| formula | case | functional | remark | result |
|---|---|---|---|---|
| amorphous Zr2Al2O7 | reaction Al-O + H2O → Al-OH + H-O of one molecule with one Al-O bond, at one 1.82 Å bond picked as typical, with the attacked Al bonded to 5 O, and the leaving O to 1 Al and 2 Zr at angles of 108° and 136° to the bond, in the product | r2SCAN+rVV10 | a learned potential made the glass; other bonds change too; the attacked bond doesn't fully break | Bader charge of the attacked Al 2.52 e; Bader charge of the leaving O -1.40 e; Bader charge of the molecule's O -1.48 e; Bader charge of the transferred H 0.64 e |
| AlN with an amorphous structure | reaction Al-N + H2O → Al-OH + H-N of one molecule with one Al-N bond, in the pristine host without the molecule, for one 1.87 Å bond chosen as representative, with 4 N around the target Al and 3 Al around the leaving N, at 110° and 114° to the bond | r2SCAN+rVV10 | a learned potential made the glass | Bader charge of the attacked Al 2.41 e; Bader charge of the leaving N -2.34 e |